Simulation summary

Compound, Space group, System, Theory, Remark, Result
Sn_Ga point defect close to the interface of amorphous HfO2 on amorphous InGa3Zn2O8, -, "0.4 Å into the amorphous InGa3Zn2O8 from interface 2, at a site bonded to 4 O, Fermi level at the VBM of amorphous InGa3Zn2O8, against grey Sn and α-Ga", HISS, one site in one model; a hybrid's energy for a metal is a doubtful reference; not checked against measurements, formation energy (q = +1) -1.13 eV; formation energy (q = 0) 2.95 eV
surface-hydroxylated m-HfO2(-111) (2.3 OH_t and 2.3 OH_br per nm²), -, "N atom (in C6H19N3OTa; bonded to 2 C and Ta, and to Hf of the surface) of the adsorbed product of the step O-Ta(NMe2)4* + H2O → O-Ta(NMe2)3(OH)* + HNMe2 (earlier: Ta(NMe2)5 binds at O-H and loses NMe2 as HNMe2), coverage 0.76 × 10¹⁴ cm⁻²", r2SCAN ΔSCF on r2SCAN+rVV10 geometries, "its lab check passed, but had no case like this; the product may have lower forms", "N 1s BE (vs. E_vac of the adsorbate-free surface, one-point calibration to experiment) 403.24 eV"
amorphous In-Ga oxide (In:Ga = 3:1), -, "O atom (neighbours In at 2.12 Å (which has 5 O), In at 2.15 Å (5 O), In at 2.21 Å (5 O), In at 2.58 Å (7 O)), defect-free, quenched sample 5, 1 eV broadening, energy scale calibrated to ZnO's measured peak", r2SCAN with half a core hole, not checked against measurements; a learned potential made the glass, peak absorption cross section at the oxygen K edge (1st peak out of 3) 1.10 Mb; peak absorption cross section at the oxygen K edge (2nd peak out of 3) 1.02 Mb; absolute height of the 3rd of 3 oxygen K-edge absorption peaks 0.51 Mb
gaseous SnH2I, -, name: dihydridoiodotin, G0W0@ωB97X-D3(BJ)//ωB97X-D3(BJ), not checked against measurements, "electron binding energy of occupied level 1, numbered downward from the highest with degenerate levels taken together 8.5 eV; electron binding energy of occupied level 2, numbered downward from the highest with degenerate levels taken together 9.9 eV; electron binding energy of occupied level 3, numbered downward from the highest with degenerate levels taken together 10.3 eV; electron binding energy of occupied level 4, numbered downward from the highest with degenerate levels taken together 11.2 eV; electron binding energy of occupied level 5, numbered downward from the highest with degenerate levels taken together 11.6 eV; electron binding energy of occupied level 6, numbered downward from the highest with degenerate levels taken together 12.1 eV"
ZrO2 on Al2O3 (both amorphous), -, Zr atom (bonded to 5 O at 2.03 to 2.14 Å; 2.1 Å from the defect's centre; 0.9 Å into the amorphous ZrO2 from the interface) at an O vacancy (charge 0; 1.9 Å into the amorphous ZrO2 from the interface) in a stack, HSE06 ΔSCF, atoms' shifts narrowly missed their lab check; one small model of the interface, "Zr 3d core-electron binding energy shift (ΔCEBE), zeroed at the interior average of the amorphous ZrO2 film without the defect -1.17 eV"
a-Ga2O3, -, "Ga atom (bonded to 4 O; 3.79 Å from the defect) at an O vacancy holding one H (charge -1; as H on metal; the missing O was bonded to 3 Ga; nearest metals Ga at 1.4 Å, Ga at 1.7 Å, Ga at 2.1 Å, Ga at 3.1 Å and Ga at 3.5 Å)", HSE06 on r2SCAN geometries, such values missed their lab check; a learned potential made the glass; metals trap two of the electrons, gallium-71 quadrupolar coupling C_Q 14.6 MHz
4H-SiC, P63mc, "Mo on Si's site, 4H polytype, charge +1, spin 1/2, on the quasi-cubic site of Si, about Cs symmetry, nucleus: C with 4 Si at 1.88 to 1.89 Å, 4.84 Å from the atom with the most spin, mean of 2 alike", PBEsol on HSE06 geometries, a mean over unlike nuclei or directions, isotropic HFCC for ¹³C 2.64 MHz; anisotropic ¹³C HFC A_aniso (A∥ = A_iso + 2A_aniso) 0.55 MHz; atomic spin population (Voronoi partitioning) 0.005 electrons
Ru(cymene)(tmm) adsorbed on Ru(0001) precovered with 7.5 NH per nm², -, "1.59 nm² cell, cymene: p-cymene, tmm: trimethylenemethane", rev-vdW-DF2, the layer has a lower arrangement that the search missed, Bader charge on the adsorbate (net) -0.04 e; adsorbate-induced work function change -0.08 eV; highest-frequency harmonic mode of the adsorbate 3109 1/cm
a parallel bilayer of MgBr2 on SnSe2 sliding from AbC AbC to AbC BcA stacking, -, "sites lettered from the bottom, anions in capitals, strained to a common lattice", rev-vdW-DF2, not checked against measurements; sensitive to the choice of valence shells, interlayer binding energy in AbC AbC stacking 14.04 meV/Å²; sliding barrier relative to AbC AbC stacking 14.88 meV per unit cell; interlayer sliding barrier per area (AbC AbC start) 1.168 meV/Å²; interlayer sliding barrier out of the AbC BcA stacking 9.52 meV per unit cell; max. interlayer shear stress τ_max leaving AbC AbC stacking order 247 MPa
a 3-atom Au cluster on bare rutile TiO2(110), -, "lowest form found, unreacted with the surface", r2SCAN+rVV10, this method missed its lab check; depends on the slab's thickness, "cluster binding energy per atom vs. separated adatoms on the surface (positive = bound) 1.26 eV; binding energy of one atom to the rest of the adsorbed cluster, relative to an isolated adatom (positive if bound) 1.22 eV; energy per metal atom referenced to the bulk phase of the metal 1.51 eV; binding energy per atom relative to free atoms (positive = bound) 2.31 eV"
"CH3CCH(ads) on (Al,Ni)-terminated NiAl(110) with Al(CH3)(ads) already present at 5.3 nm⁻²", -, periodic surface cell of 0.94 square nanometres, rev-vdW-DF2, -, Bader charge on the adsorbate (net) -1.55 e; adsorbate-induced work function change -0.21 eV; highest-frequency harmonic mode of the adsorbate 3002 1/cm
SiH3N(CH3)2* on Si-terminated C54-TiSi2(111) with 4.4 preadsorbed CH3CH(CH3)O* per nm², -, periodic surface cell of 1.36 square nanometres, optB88-vdW//rev-vdW-DF2, the same calculation in rev-vdW-DF2 missed its lab check on clean surfaces; the surface itself rearranges; the layer rearranges into a lower form than its reference; an adsorbed state may be short-lived; it may split as it lands; the search may have missed a lower arrangement of the layer; it binds differently on the clean surface, adsorption energy penalty vs. the clean surface (positive = weaker binding) 0.48 eV